Calculated properties

According to r2SCAN meta-GGA, TiTaMn2 [Fm-3m] has an ε″ (interband, 3 eV) of 29 and an ε″ (interband, 5 eV) of 21. According to r2SCAN meta-GGA, monoclinic yttrium aluminum silicide Y4Al5Si2 [P2/m] has an ε″ (interband, 3 eV) of 14 and an ε″ (interband, 5 eV) of 8.0. At the r2SCAN meta-GGA level, MoGe [P213] shows an ε″ (interband, 3 eV) of 21 and an ε″ (interband, 5 eV) of 13. According to r2SCAN+rVV10, trigonal Gd2SbI2 [P-3m1] has an ε″ (interband, 0.5 eV) of 0.25, an ε″ (interband, 0.75 eV) of 1.4, an ε″ (interband, 1 eV) of 4.3, an ε″ (interband, 1.25 eV) of 2.0, an ε″ (interband, 1.5 eV) of 0.72 and an ε″ (interband, 2 eV) of 7.9.